{"compound": "Zn3InPS3", "space_group": "R3m", "method": "HSE06", "calculated least direct gap [eV]": 2.38, "calculated band gap with spin-orbit coupling [eV]": 2.37}
{"compound": "InAgSiTe₄", "space_group": "I-4", "system": "temperature: 300", "method": "derived from AMSET without the carriers' screening of phonons (r2SCAN's bands fitted to HSE06's, with spin-orbit coupling), and from the phonons' Boltzmann equation (r2SCAN)", "peak figure of merit with electrons at 900 K for the lattice scaled from 300 K": 1.41}
{"compound": "FeCu₂GeS₄", "space_group": "I-42m", "system": "gap: HSE06, wavelength: 193, period: 100, width: 30, height: 150", "method": "Meep, on r2SCAN+U with the gap of HSE06", "wire-grid extinction ratio at 193 nm [dB]": 36.4, "wire-grid transmittance at 193 nm [%]": 24}
{"compound": "In₄Ba₂AsP₃", "space_group": "P3m1", "method": "r2SCAN+rVV10", "net moment [μB/atom]": 0.00}
{"compound": "PdPt2S3", "space_group": "Pmmm", "method": "r2SCAN", "energy of formation [eV/atom]": -0.52}
{"compound": "Ba2ZnNpO6", "space_group": "Fm-3m", "method": "r2SCAN+U", "highest vibration at Γ, without the longitudinal shift [cm⁻¹]": 727, "share of the strongest infrared line in the strength of all [%]": 52, "strength of the strongest infrared line [km/mol per formula unit]": 4023, "strength per volume of all the infrared lines [km/mol per Å³]": 52.96, "frequency of the strongest infrared line [cm⁻¹]": 552}
{"compound": "NbTiCd₂O₆", "space_group": "R-3", "system": "gap: HSE06, wavelength: 589, thickness: 500", "method": "r2SCAN with independent particles and HSE06's gap, at long wavelengths", "long-wave refractive index by independent particles": 2.19, "long-wave birefringence by independent particles": 0.002}
{"compound": "beryllium diphosphide", "space_group": "P2₁", "method": "HSE06", "calculated least direct gap [eV]": 1.98, "density [g/cm³]": 2.44, "energy above competing phases [meV/atom]": 50, "experiment": "BeP2 (phase not stated): density = 2.49 g/cm³"}
{"compound": "Sr₄GeSiB₄O₁₄", "space_group": "P1", "method": "G0W0 with spin-orbit coupling", "calculated band gap [eV]": 7.79}
{"compound": "GeSi₇C₈", "space_group": "P-4m2", "system": "carriers: electrons", "method": "PBEsol, with the gap widened to HSE06's", "electronic permittivity with the gap widened to HSE06's": 6.5, "static permittivity with the gap widened to HSE06's": 9.7}
{"compound": "double perovskite bismuth iron chromium oxide", "method": "r2SCAN+U", "largest atomic moment [μB]": 3.93, "magnetisation [T]": 0.19, "lead of parallel spins over the best other order [meV per magnetic atom]": -29}
{"compound": "VMg₃O₂N₂", "space_group": "R-3m", "method": "r2SCAN", "remark": "the magnetic order is undecided", "net moment [μB/atom]": 0.12}